Calculations on Ti(cyclo[CCHCHCHCH])(N(CH3)2)3 adsorbed on Al-terminated Al3Ti(110) with RPBE//rev-vdW-DF2 (remark: the same calculation in rev-vdW-DF2 missed its lab check) yield a formation energy (against Ti(s), CH4(g), NH3(g) and H2(g)) of 12.88 eV.
Calculations on the reaction Al* + 3 CF3COOH(g) → Al vacancy holding 3 H + Al(CF3COO)3(g) at a top Al atom (originally bonded to 3 O) on a-Al2O3 surface, no adsorbates (cell area 1.11 nm²) with ωB97M-V//r²SCAN+rVV10 (remark: r2SCAN+rVV10 missed its lab check on which materials etch; one patch of a glass that a learned potential made) yield an overall reaction energy per atom removed of -2.63 eV.
With transition-state theory on r²SCAN+rVV10, we obtain for the reaction Ru(dmbd)(CO)3 → Ru(dmbd)(CO)2* + CO* (dissociative adsorption; dmbd = 2,3-dimethylbutadiene) on adsorbate-free Ta(110) (surface supercell of 1.23 nm²) (remark: this method missed its lab check on barriers) a log10 of the rate constant of crossing the barrier in s⁻¹ (from the adsorbed state, 100 °C) of 7.0, a log10 of the rate constant of crossing the barrier in s⁻¹ (from the adsorbed state, 200 °C) of 8.2, a log10 of the rate constant of crossing the barrier in s⁻¹ (from the adsorbed state, 300 °C) of 9.1 and a log10 of the rate constant of crossing the barrier in s⁻¹ (from the adsorbed state, 400 °C) of 9.6.
With r2SCAN, we obtain for an In atom (bonded to 5 O; to 6 O without the defect; 2.69 Å from the defect) at an O vacancy (charge +2; the missing O was bonded to 3 In and 1 Zn; nearest metals Zn at 2.1 Å, In at 2.4 Å, In at 2.6 Å, In at 2.7 Å and Zn at 2.8 Å) in In-Zn-O in the amorphous phase (In:Zn at. ratio 1:1) (remark: not checked against measurements; a learned potential made the glass; without the cell's charged background, about 0.2 eV higher per unit of positive charge; with the core hole its sign may differ) an initial-state In 1s binding-energy shift (relative to its element's mean in the defect-free film) of -0.14 eV and an initial-state In 1s binding-energy shift (relative to the same atom without the defect) of 0.08 eV.
Calculations on wurtzite Al0.67Sc0.33N with B on 2.08% of the cation sites (stress-free, one quasi-random Al31Sc16BN48 cell, lowest unconstrained path found for polarization reversal in 48 formula units) with HSE06 on r²SCAN+rVV10 geometries (remark: not checked against measurements) yield a switching barrier of 51.5 meV per formula unit.
With PBE0-D3(BJ)//ωB97X-D3(BJ), we obtain for the gas-phase dissociative ionization e⁻ + Ge(O)Me2 → Ge(O)Me⁺ + CH3 + 2 e⁻ (remark: not checked against measurements) a thermochemical threshold energy at 0 K of 10.87 eV.
Calculations on Ir1 Zr1 [Cmcm, orthorhombic] (single-crystalline, (111) top surface, I ∥ [10-1], specularity parameter p = 0 at all surfaces) with r²SCAN + a Boltzmann size-effect model (remark: not checked against measurements; its bulk resistivity comes from a calculation that missed its lab check) yield a thin-film resistivity at 295 K (5 nm thick) of 31.9 μΩ cm, a thin-film resistivity at 295 K (10 nm thick) of 22.6 μΩ cm and a thin-film resistivity at 295 K (20 nm thick) of 17.3 μΩ cm.
Calculations on the reaction Ru(tmm)(CO)3 → Ru(tmm)(CO)2* + CO (Ru(tmm)(CO)3 = tricarbonyl(trimethylenemethane)ruthenium) at a full inhibitor layer of trimethoxy(phenyl)silane (bound by SiPh(OMe)3 + H* → SiC8H11O2* + CH4O; 2.1 per nm²) on amorphous SiO2 with 4.1 OH/nm² (supercell area of 1.45 nm²) with optB88-vdW//r²SCAN+rVV10 (remark: not checked against measurements; one patch of a glass that a learned potential made; the slab has a lower form) yield a transition-state energy (relative to the separated reactants) of 1.60 eV, an activation barrier (from the adsorbed state) of 2.45 eV, a shift of the transition-state energy by the inhibitor (inhibited less uninhibited surface, each at its best site) of 0.90 eV, a reaction energy (from the separated reactants to the adsorbed products) of 1.26 eV and a reaction energy (from the separated reactants to the separated products) of 1.50 eV.
Calculations on the symmetric Σ33 [1-10] (441) tilt GB of fcc-Ag with r2SCAN (remark: not checked against measurements; a lower structure may exist; may depend on the cell's size) yield a work of separation of 1.67 J/m².
Calculations on the reaction CHCl(g) → CH(g) + Cl(g) with B2GP-PLYP-D3(BJ)//ωB97X-D3(BJ) (remark: not checked against measurements; a ground state's spin is unsure) yield a bond dissociation energy at 0 K of 3.92 eV.
Calculations on gaseous Si(NH2)(NMe2)3 (name: aminotris(dimethylamino)silane) with ωB97M-V without VV10//ωB97X-D3(BJ) yield a dipole moment of 0.55 D.
With RPBE on r²SCAN geometries, we obtain for dissolved Ni in Nb2N [P-31m] (rich limits set by the pure elements or spontaneous vacancies, ignoring other compounds) (remark: the same calculation in r2SCAN missed its lab check) an equilibrium activation energy of diffusion by Nb vacancies, from its most stable site (Nb-rich) of 5.11 eV and an equilibrium activation energy of diffusion by Nb vacancies, from its most stable site (N-rich) of 3.89 eV.
Calculations on the reaction O-H* + HfCpCl3 → O-HfCl3* + CpH (HfCpCl3 = trichloro(cyclopentadienyl)hafnium) on amorphous Ta2O5 with 4.7 OH per nm² (1.27 nm² cell, gas at 10 Pa) with transition-state theory on optB88-vdW//r²SCAN+rVV10 (remark: r2SCAN+rVV10 missed its lab check on sticking probabilities; includes a surface proton's move; one patch of a glass that a learned potential made; other bonds change too; the slab has a lower form; with estimated vibrations) yield a log10 of the net rate per site in s⁻¹, ignoring competing reactions (150 °C) of -1.1, a log10 of the net rate per site in s⁻¹, ignoring competing reactions (250 °C) of 1.5, a log10 of the net rate per site in s⁻¹, ignoring competing reactions (350 °C) of 3.1 and a log10 of the net rate per site in s⁻¹, ignoring competing reactions (450 °C) of 2.9.
Calculations on CsCl-type IrGa [Pm-3m] with PBEsol + Boltzmann transport with electron-phonon scattering (remark: the same calculation in r2SCAN missed its lab check) yield a phonon-limited resistivity at 295 K of 9.98 μΩ cm and an electron mean free path at 295 K, as ρλ over the phonon-limited resistivity of 17.5 nm.
With r²SCAN-D4//ωB97X-D3(BJ), we obtain for dissociative electron attachment to gas-phase MoHF yielding H⁻ and MoF (remark: not checked against measurements) a thermochemical threshold energy at 0 K of 1.85 eV.
With HSE06 on r²SCAN geometries, we obtain for an In atom (neighbours O at 2.07, 2.10, 2.21, 2.21 and 2.27 Å; nearest metal Zn at 3.37 Å; 4.42 Å from the defect) at an O vacancy (charge +1; the missing O was bonded to 2 In and 2 Zn; nearest metals In at 1.8 Å, In at 2.3 Å, Zn at 2.5 Å, Zn at 2.9 Å and Zn at 2.9 Å) in In-Zn-O in the amorphous phase (In:Zn at. ratio 1:3) (remark: not checked against measurements; a learned potential made the glass; it may ionize in a larger cell; this method's Ga and In couplings were 30 to 70% too small in two measured radicals; the isotropic part lacks core polarization; this form is never the stable one in HSE06) an isotropic ¹¹⁵In hyperfine coupling of 72.2 MHz, a principal ¹¹⁵In hyperfine value (smallest in size) of 71.5 MHz, a principal ¹¹⁵In hyperfine value (middle in size) of 71.8 MHz and a principal ¹¹⁵In hyperfine value (largest in size) of 73.1 MHz.